When half-Heusler CdCuSb (lattice parameters set to MgCuSb values) is calculated with PBE+D3, the D(E) averaged from about 0.2 eV below to about 0.2 eV above EF is 0.288 states/eV per atom and the average Fermi velocity is 8.750 10⁵ m/s. When alpha-KHF2 (I4/mcm) is calculated with GW (G0W0@PBE), the theoretical band gap Eg is 10.98 eV. We ran DFT-PBEsol on Y3Si6N11 (P4bm) (-0.75% biaxial strain in the (110) plane) and found that its relative change in the (110) interplanar spacing is 0.261 %. When Co3Ti2Si4 (P-3m1) is calculated with MACE-MPA-0 (machine-learned potential), the Hill shear modulus is 52.86 GPa, the Hill Young's modulus EH is 142.4 GPa, the C11 is 221.8 GPa, the C12 is 125.3 GPa, the C13 is 119.3 GPa and the C33 is 222.9 GPa.